First-principles data

| formula | symmetry | case | theory | result | lab value |
|---|---|---|---|---|---|
| ordered Hf0.5Zr0.5W2 | F-43m, No. 216 | neutral antisite W on the Zr sublattice, supercell of 24 atoms | DFT (PBE) | density of states N(E) averaged over approximately EF ± 0.4 eV 0.474 states/eV per atom | - |
| ordered Ta0.4Nb0.6N | P-6m2, No. 187 | neutral Nb-site vacancy (site 2 of 2), supercell of 40 atoms | DFT (PBEsol) | mean radial displacement of the defect's first coordination shell (positive outward) 0.077 angstrom; largest host-atom relaxation distance 0.156 angstrom | - |
| (100)-oriented La2Rh2Cd surface | P4/mbm, No. 127 | 7.6 Å thick film | DFT (PBEsol) | γ_surf 1.05 J m⁻² | - |
| (100)-oriented rutile vanadium dioxide surface | P4_2/mnm, No. 136 | 4.6 Å thick film | DFT-LDA | WF 5.74 eV | VO2 (P21/c): work function 4.81 eV |
| wurtzite LiF | P63mc | O substituting for F, 1 in 18 | HSE06@PBE | calculated widest band gap in the vicinity of the Fermi level 4.248 eV; calculated energy of the lowest unoccupied state relative to the highest occupied state 3.763 eV; net spin magnetic moment per cell 1 μB; largest local magnetic moment (spin contribution) 0.496 μB | undoped LiF (Fm-3m): band gap 13.7 eV (single crystal, optical absorption) |
| Ge2Sc2Se5 | P-3m1, No. 164 | - | rev-vdW-DF2 | volume 23.5 Å3/atom | - |
| (001)-oriented lead fluoride surface | P4_12_12, No. 92 | 6.0 Å thick film | DFT (PBEsol) | calculated direct band gap 4.094 eV | bulk PbF2 (CaF2 type, Fm-3m): band gap 5.0 eV (approximate) |
| LiFeP | P4/nmm, No. 129 | Mn substitutional on Fe, 1/8 substitution | BLYP | density of states N(E) averaged over approximately EF ± 0.4 eV 0.533 states/eV per atom; spin polarisation near the Fermi level -13.08 %; net spin magnetic moment per cell 1.694 μB; largest local magnetic moment (spin contribution) 1.375 μB | - |